Compound	Space group	Theory	Result
triclinic Fe2BiSi2O9	#1	r²SCAN+U+rVV10	m_h at 5° to [100] 4.1 mₑ; hole mass 5° off the (010) normal 15 mₑ
tetragonal CuLaSrTlO5	#99	r²SCAN	m_h* (ab plane) 0.38 mₑ
monoclinic Ga2MgS4	#15	r²SCAN	m_h* (4° from c) 1.3 mₑ; hole effective mass at 4° from the normal to the bc plane 14 mₑ; hole effective mass along the b axis 20 mₑ
CsGa2P5O16	Pc	r²SCAN	m_h* (3° from c) 7.2 mₑ; hole effective mass along the b axis 10 mₑ
Li4Zn(PO4)2	P21/c	r²SCAN	m_h* (3° from c) 5.6 mₑ; hole effective mass at 3° from the normal to the bc plane 13 mₑ; hole effective mass along the b axis 14 mₑ
monoclinic GdKRb2I6	#5	r²SCAN+rVV10	hole mass 8° off the ab-plane normal 0.88 mₑ; m_h at 8° to [100] 4.2 mₑ; hole effective mass along the b axis 4.9 mₑ
triclinic ordered Ge0.4375Si0.5625	#1	r²SCAN	m_h at 14° to [100] 0.22 mₑ; hole mass 15° off the ab-plane normal 0.31 mₑ; hole mass 6° off the (010) normal 0.39 mₑ
trigonal ordered Cs0.5Na0.5NH2	#154	r²SCAN	m_h* (ab plane) 27 mₑ; hole effective mass along [001] 15 mₑ
tetragonal Mn5Si3O12	#88	r²SCAN+U	m_h* (ab plane) 15 mₑ; hole effective mass along [001] 28 mₑ
double perovskite WFeCa2O6	-	r²SCAN+U	hole effective mass along the b axis 2.8 mₑ
monoclinic AuYCaTe3	#11	r²SCAN+rVV10	hole effective mass along the b axis 0.13 mₑ; hole effective mass at 3° from the normal to the bc plane 0.98 mₑ; m_h* (3° from c) 2.8 mₑ
orthorhombic Na5CsSe3	#63	r²SCAN+rVV10	hole effective mass along the b axis 0.95 mₑ; a-axis hole mass m_h,a 5.1 mₑ; hole effective mass along [001] 16 mₑ